freestanding (011)-oriented Hf0.5Zr0.5O2 thin film 8 cation layers thick, cut from the ferroelectric orthorhombic Pca2_1 phase, spontaneous polarization along c, Hf/Zr/Hf/Zr plane sequence, 2 OH⁻/37 Å² added to the + face, 2 H⁺/37 Å² to the − face; r²SCAN+rVV10 (remark: not checked against measurements); change from the bulk in the spacing between cation layers 7 and 8 (counted from the polarization's positive face) -2.1 %
a free-standing (101) film of 8 cation layers cut from polar orthorhombic (Pca21) ZrO2, polar axis c, with 1 × (O replaced by N on the positive face and H⁺ added on the negative face) per 37 Å² cell; r²SCAN+rVV10 (remark: not checked against measurements); change from the bulk in the spacing between cation layers 7 and 8 (counted from the polarization's positive face) -10.5 %